DFT results

Compound; System; Method; Remark; ¹¹⁵In quadrupole coupling C_Q (eQV_zz/h) [MHz]
indium zinc oxide (amorphous, 1 In per 2 Zn); "In atom (bonded to 5 O; 3.20 Å from the defect) at an O vacancy holding two H (charge 0; as two H on metals; the missing O was bonded to 1 In and 3 Zn; nearest metals Zn at 1.8 Å, In at 1.8 Å, Zn at 2.2 Å, Zn at 2.7 Å and In at 3.2 Å)"; LAK on r2SCAN geometries; "such values missed their lab check, which had only other elements; a learned potential made the glass"; 265